Computed values

Calculations on interstitial Ta diffusion in monoclinic HfO2 (net charge +5) with RPA+ on r2SCAN's orbitals (remark: this method missed its lab check) yield a migration barrier along [1 0 1] of 2.54 eV. With DFT-r2SCAN, we obtain for a sodalite-type Mg4P6N12S(211) slab (top layer a half layer of N, then 2 P) a WF of 6.37 eV.